compound & case & functional & result \\
\hline
bare TiN(100) & ordered monolayer of the thiol C12H26S (R-SH → RS* + ½ H2, R = dodecyl), 4.48 molecules per nm², 2 per cell & rev-vdW-DF2 & number of gauche bonds in the tails 0 per cell; mean number of bonds to the surface 2 per molecule; mean bond length from the molecule's S to the surface's Ti 2.62 Å \\
bare W(110) & ordered monolayer of the amine C10H6F17N (R-NH2 → RNH2*, R = 1H,1H,2H,2H-perfluorodecyl), 3.54 molecules per nm², 1 per cell & rev-vdW-DF2 & number of gauche bonds in the tails 0 per cell; mean number of bonds to the surface 1 per molecule; bond length from the molecule's N to the surface's W 2.30 Å \\
pristine Cu(111) & ordered monolayer of the sulfonic acid C18H38O3S (R-SO3H → RSO3* + ½ H2, R = octadecyl), areal density 3.64 nm⁻², 1-molecule supercell & rev-vdW-DF2 & number of gauche bonds in the tails 0 per cell; mean number of bonds to the surface 2 per molecule; mean bond length from the molecule's O to the surface's Cu 2.01 Å \\
HfO$_{2}$($\bar{1}$11) (monoclinic, clean surface) & ordered monolayer of the sulfonic acid C10H5F17O3S (R-SO3H → RSO3* + H*, R = 1H,1H,2H,2H-perfluorodecyl, H* on a surface anion), areal density 2.29 nm⁻², 1-molecule supercell & rev-vdW-DF2 & number of gauche bonds in the tails 0 per cell; mean number of bonds to the surface 2 per molecule; mean bond length from the molecule's O to the surface's Hf 2.23 Å \\
bare Co(0001) & ordered monolayer of the sulfonic acid C18H38O3S (R-SO3H → RSO3* + ½ H2, R = octadecyl), 4.76 molecules per nm², 1 per cell & rev-vdW-DF2 & number of gauche bonds in the tails 0 per cell; mean number of bonds to the surface 2 per molecule; mean bond length from the molecule's O to the surface's Co 2.07 Å \\
bare (0001) surface of α-Al$_{2}$O$_{3}$ & ordered monolayer of the thiol C11H25NS (R-SH → RS* + H*, R = 11-aminoundecyl, H* on a surface anion), areal density 3.41 nm⁻², 2-molecule supercell & rev-vdW-DF2 & number of gauche bonds in the tails 0 per cell; mean number of bonds to the surface 1 per molecule; mean bond length from the molecule's S to the surface's Al 2.21 Å \\